Calculated properties

At the binary-encounter-Bethe (BEB) theory on G0W0 levels//ωB97X-D3(BJ) level, gaseous BHMe (name: hydrido(methyl)boron) (remark: not checked against measurements) shows a total electron-impact ionization cross section at 70 eV of 5.86 Å², a total electron-impact ionization cross section at 100 eV of 5.57 Å², a total electron-impact ionization cross section at 200 eV of 4.27 Å², a total electron-impact ionization cross section at 500 eV of 2.44 Å² and a total electron-impact ionization cross section at 1000 eV of 1.46 Å².

At the binary-encounter-Bethe (BEB) theory on G0W0 levels//ωB97X-D3(BJ) level, gaseous SiCl3(StBu) (name: (tert-butanethiolato)trichlorosilane) (remark: not checked against measurements) shows a total electron-impact ionization cross section at 70 eV of 28.1 Å², a total electron-impact ionization cross section at 100 eV of 26.8 Å², a total electron-impact ionization cross section at 200 eV of 20.7 Å², a total electron-impact ionization cross section at 500 eV of 11.8 Å² and a total electron-impact ionization cross section at 1000 eV of 7.08 Å².

According to binary-encounter-Bethe (BEB) theory on G0W0 levels//ωB97X-D3(BJ), gaseous CrBr (name: chromium monobromide) (remark: not checked against measurements) has a total electron-impact ionization cross section at 70 eV of 9.39 Å², a total electron-impact ionization cross section at 100 eV of 9.03 Å², a total electron-impact ionization cross section at 200 eV of 7.23 Å², a total electron-impact ionization cross section at 500 eV of 4.34 Å² and a total electron-impact ionization cross section at 1000 eV of 2.66 Å².

At the binary-encounter-Bethe (BEB) theory on G0W0 levels//ωB97X-D3(BJ) level, gaseous GeH3(tBu) (name: (tert-butyl)germane) (remark: not checked against measurements) shows a total electron-impact ionization cross section at 70 eV of 16.6 Å², a total electron-impact ionization cross section at 100 eV of 15.8 Å², a total electron-impact ionization cross section at 200 eV of 12.2 Å², a total electron-impact ionization cross section at 500 eV of 6.95 Å² and a total electron-impact ionization cross section at 1000 eV of 4.16 Å².